r2SCAN+rVV10 run on trigonal Cu3KO2 (space group #164) finished: total magnetic moment per atom = 0.00 μ_B/atom
DD-r2SCANH with spin-orbit coupling run on cubic CdCsBr3 finished: difference between the lowest direct and fundamental band gaps (E_dir − E_g) in DD-r2SCANH = 0.40 eV
DD-r2SCANH with spin-orbit coupling run on double perovskite Ba2YBiO6 (space group Fm-3m) finished: difference between the lowest direct and fundamental band gaps (E_dir − E_g) in DD-r2SCANH = 0.02 eV
r2SCAN+U run on monoclinic CrLiGe2O6 (space group #15) (remark: the magnetic order is undecided) finished: total magnetic moment per atom = 0.30 μ_B/atom
r²SCAN run on orthorhombic ZnHgBaSb2 (space group #62) finished: formation energy = -0.60 eV/atom
r²SCAN run on cubic TlLuH3 (space group #221) finished: formation energy = 0.62 eV/atom
r2SCAN+rVV10 run on orthorhombic PtO2 (space group #65), spin-restricted finished: formation energy = -0.47 eV/atom; vs observed: PtO2 (phase not stated): formation enthalpy = -133.3 kJ/mol
r²SCAN run on orthorhombic AgTbBaTe3 (space group #63) finished: volumetric mass density = 6.62 g/cc, decomposition energy ΔE_d (compound minus competing phases) = -29 meV per atom
r2SCAN+U run on rhombohedral Mn2LiO4 (space group #166) finished: maximum local moment m_max = 4.11 μ_B, spontaneous magnetization = 0.33 T, spin polarization ratio at the Fermi energy (absolute value) = 4 %, magnetic energy difference ΔE = E_other − E_FM (lowest-energy other order) = -19 meV per magnetic atom
PBE run on tetragonal AlTiSc2Ge (space group #99) finished: volumetric mass density = 4.16 g/cc, cohesive energy E_c = 4.71 eV/atom, Fermi-level density of states = 0.94 per eV per atom
r²SCAN run on FeCoNi2Al4 (space group P4/mmm) finished: maximum local moment m_max = 2.08 μ_B, spontaneous magnetization = 0.43 T
PBE run on monoclinic K4GeO4 (space group #15) finished: formation energy = -1.65 eV/atom
r²SCAN run on ScPtP (space group Pnma) finished: B_0 = 155 GPa
r2SCAN+rVV10 run on 2H-NiCsF3 finished: volumetric mass density = 4.89 g/cc, decomposition energy ΔE_d (compound minus competing phases) = 15 meV per atom, cohesive energy E_c = 4.29 eV/atom
r²SCAN run on rhombohedral BeLiH3 (space group #167) finished: total magnetic moment per atom = 0.00 μ_B/atom
PBE run on triclinic Mn5Ni2O12 (space group #2) finished: decomposition energy ΔE_d (compound minus competing phases) = 25 meV per atom